{"formula": "hydroxylated wurtzite ZnO(10-10), with 3.0 terminal OH, 3.0 bridging OH and 3.0 H2O per nm²", "case": "surface Zn atom (bonded to 3 O, and to Cl of the adsorbate; 1.6 Å below the adsorbate-free surface's top heavy atom) beside reacted SiMe3Cl (split into C3H10OSi (with OH from the slab, with no bond to the surface) and Cl (on Zn)), coverage 0.75 per nm²", "xc": "PBEsol ΔSCF on r2SCAN+rVV10 geometries", "remark": "its lab check passed, but had no case like this; its calibration, in a metal, may not carry over; other products may be lower", "Zn 2p3/2 binding energy (referenced to the vacuum level of the adsorbate-free surface, calibrated to one measured line) [eV]": 1026.14}